Simulation summary

amorphous InGaZnO4 of low density (5.24 g/cm³), H atom (neighbours Zn at 1.71 Å (which has 3 O), Zn at 1.73 Å (4 O); nearest O at 2.89 and 2.97 Å) at an O vacancy holding one H (charge 0; as H on metal; the missing O was bonded to 2 In and 2 Zn; nearest metals Zn at 1.8 Å, Zn at 2.0 Å, Ga at 3.3 Å, In at 3.3 Å and In at 3.4 Å) / r2SCAN (remark: a learned potential made the glass; it may ionize in a larger cell; this form is never the stable one in HSE06) / site-projected s spin magnetisation (PAW sphere) 0.004 electrons
aminated monoclinic HfO2(001), with 3.8 bridging NH2 and 3.8 bridging OH per nm², then modified (added HF: 5.7 per nm²), recoil ejection of NH3 from the surface, centre-of-mass kick of NH₃ away from the surface along its normal, not covalently bonded, N lying 0.73 Å below the highest atom, 1.06 nm² cell, 0 K / r2SCAN (remark: on a coarse k-mesh that may miss the band edges) / calculated bandgap (Eg) of the slab model before recoil momentum is imparted 4.29 eV
[Mn(CH₂N₅)(OH)(H₂O)₄] in aqueous solution, distorted octahedral, sextet, ligand bound by 1 ring N; ligand, in any protonation state: 5-aminotetrazolate / B3LYP-D4/C-PCM with no outer waters / r(O–H) for the most positive H 0.970 Å / zero-point energy (ZPE) 424.1 kJ/mol / Mn coordination number 6
polar orthorhombic (Pca21) ZrO2 with Sc on 6.25% of the cation sites, compensating vacancies on 1.56% of the O sites and uncompensated vacancies on 3.12% of the O sites, stress-free, one quasi-random Zr30Sc2O61 cell, uniform polarization reversal with oxygen crossing the cation planes, through Pbcm / r²SCAN+rVV10 / transition-state cell volume normalised by the number of cation sites 32.73 Å³ / calculated bandgap (at the transition state) 1.0 eV